First-principles data

When BeSTeZn in Cm, No. 8 (biaxially strained by -0.8% in the (001) plane) is calculated with HSE06@PBE, the calculated energy band gap is 2.40 eV.